Calculated properties

compound & theory & remark & result \\
\hline
rocksaline MgMoN$_{2}$(0001) on a TiO$_{2}$(110) [P4$_{2}$/mnm] substrate & r²SCAN+rVV10 & - & work of separation (WoS) 1.83 J m-2; smallest cross-interface atomic separation 2.08 Å; potential step due to the interface dipole -1.70 eV \\
R-3m RbTmO2(10-14) on I-42d CuGaS2(110) & r²SCAN+rVV10 with HSE06 band edges & 4f levels left out & valence band lineup (RbTmO$_{2}$ measured from CuGaS$_{2}$) -0.945 eV; conduction band lineup (RbTmO$_{2}$ measured from CuGaS$_{2}$) 1.99 eV \\
Cccm SrGa2Te4(110) on Fd-3m Si(111), fit 2 & r²SCAN+rVV10 with HSE06 band edges & - & valence band lineup (SrGa$_{2}$Te$_{4}$ measured from Si) -0.638 eV; conduction band lineup (SrGa$_{2}$Te$_{4}$ measured from Si) -0.907 eV \\
hexagonal AgCoO$_{2}$(0001) on hexagonal InGaO$_{3}$(0001) & r²SCAN+rVV10 with HSE06 band edges & - & valence band lineup (AgCoO$_{2}$ measured from InGaO$_{3}$) 2.22 eV; conduction band lineup (AgCoO$_{2}$ measured from InGaO$_{3}$) 1.72 eV \\
film of cubic TiC(100) on monoclinic BiSe$_{2}$(10-1) & r²SCAN+rVV10 with HSE06 band edges & this method failed a lab check: a barrier's change between two metals on one substrate & Schottky barrier Φ$_{p}$ 1.04 eV \\
Cu(111) on a ZnTiO$_{3}$(10−14) (ilmenite type) substrate & r²SCAN+rVV10 with HSE06 band edges & - & Schottky barrier Φ$_{n}$ 1.59 eV \\
Cmcm TaB(010) on R-3m NaTlO2(10-11) & r²SCAN+rVV10 with HSE06 band edges & this method failed a lab check: a barrier's change between two metals on one substrate & Schottky barrier Φ$_{n}$ -0.206 eV; Schottky barrier Φ$_{p}$ 2.03 eV \\
C2/m SrBi2O4(100) on Fm-3m GeTe(110) & r²SCAN+rVV10 & - & work of separation (WoS) 0.367 J m-2; smallest cross-interface atomic separation 3.67 Å; potential step due to the interface dipole -0.321 eV \\
tetragonal SrS$_{2}$(001) on a cubic CdSe(100) substrate & r²SCAN+rVV10 & - & work of separation (WoS) 1.52 J m-2; smallest cross-interface atomic separation 2.52 Å; potential step due to the interface dipole 0.315 eV \\
film of fcc Al(111) on orthorhombic SrCaSi(001) & r²SCAN+rVV10 with HSE06 band edges & this method failed a lab check: a barrier's change between two metals on one substrate & Schottky barrier Φ$_{n}$ 0.594 eV; Schottky barrier Φ$_{p}$ 0.248 eV \\
triclinic Te$_{3}$SeO$_{8}$(001) on cubic Ge(110) & r²SCAN+rVV10 with HSE06 band edges & - & valence band lineup (Te$_{3}$SeO$_{8}$ measured from Ge) -3.22 eV; conduction band lineup (Te$_{3}$SeO$_{8}$ measured from Ge) 0.0270 eV \\
antiperovskite Na$_{3}$OCl(110) on a zinc-blende ZnTe(110) substrate & r²SCAN+rVV10 & - & work of separation (WoS) 1.04 J m-2; smallest cross-interface atomic separation 1.93 Å; potential step due to the interface dipole -4.00 eV \\
film of tetragonal Ti$_{5}$Te$_{4}$(100) on orthorhombic Ca$_{2}$SiO$_{4}$(010) & r²SCAN+rVV10 with HSE06 band edges & this method failed a lab check: a barrier's change between two metals on one substrate & Schottky barrier Φ$_{n}$ 1.72 eV; Schottky barrier Φ$_{p}$ 4.21 eV \\
InAsSb (Sb fraction 0.25)/InAsSb (Sb fraction 0.625) heterostructure (substrate: InAs$_{0.5625}$Sb$_{0.4375}$(001)) & HSE06+SOC & a layer has next to no gap & conduction band lineup (InAs$_{0.375}$Sb$_{0.625}$ measured from InAs$_{0.75}$Sb$_{0.25}$) 0.246 eV; valence band lineup (InAs$_{0.75}$Sb$_{0.25}$ measured from InAs$_{0.375}$Sb$_{0.625}$) -0.212 eV; calculated band gap of InAs$_{0.75}$Sb$_{0.25}$ -0.0567 eV; calculated band gap of InAs$_{0.375}$Sb$_{0.625}$ -0.0229 eV \\
Pmn21 Cu2ZnSiS4(010) on Fm-3m LiI(111) & r²SCAN+rVV10 with HSE06 band edges & - & valence band lineup (Cu$_{2}$ZnSiS$_{4}$ measured from LiI) 0.213 eV; conduction band lineup (Cu$_{2}$ZnSiS$_{4}$ measured from LiI) -2.05 eV \\
MoSi2 on BeTe(110) & r2SCAN & - & interface energy 2.09 J m-2 \\
monoclinic NbSe$_{3}$(001) on an orthorhombic FeSe$_{2}$(010) substrate & r²SCAN+rVV10 & - & smallest cross-interface atomic separation 2.52 Å \\
film of B2 TiRe(100) on h-YInO$_{3}$(10-10) & r²SCAN+rVV10 with HSE06 band edges & this method failed a lab check: a barrier's change between two metals on one substrate & Schottky barrier Φ$_{n}$ 0.0377 eV; Schottky barrier Φ$_{p}$ 3.54 eV \\
Pd(111) on Sn-ended CaSnO3(010) (orthorhombic perovskite structure) & r²SCAN+rVV10 & this method failed a lab check: a work of adhesion's change between two substrates & interfacial cleavage energy 1.89 J m-2; work of adhesion (capped at twice the metal surface energy) 1.89 J m-2; contact angle (CA) 89.9 degrees \\
Re(0001) on a LaAlO$_{3}$(11−20) (rhombohedral perovskite type) substrate & r²SCAN+rVV10 & this method failed a lab check: a work of adhesion's change between two substrates & interfacial cleavage energy 1.48 J m-2; work of adhesion (capped at twice the metal surface energy) 1.48 J m-2; contact angle (CA) 122 degrees \\
P-6m2 NbN(10-12) on Fm-3m LaN(100) & r²SCAN+rVV10 & - & smallest cross-interface atomic separation 1.96 Å; potential step due to the interface dipole 1.85 eV \\
monolayer MoTe2 on Ta(110) & r²SCAN+rVV10 & - & work of separation without relaxation 1.58 J m-2; interlayer distance 2.60 Å; contact work function 4.94 eV; E$_{vac}$(with sheet) − E$_{vac}$(without sheet) -0.638 eV \\
monoclinic CuAl(001) on a cubic KMnF$_{3}$(100) substrate & r²SCAN+rVV10 & this method failed a lab check: work of separation & work of separation (WoS) 1.06 J m-2 \\
tetragonal MgF$_{2}$(101) on orthorhombic GeS(100) & r²SCAN+rVV10 with HSE06 band edges & - & valence band lineup (MgF$_{2}$ measured from GeS) -5.55 eV; conduction band lineup (MgF$_{2}$ measured from GeS) 2.39 eV \\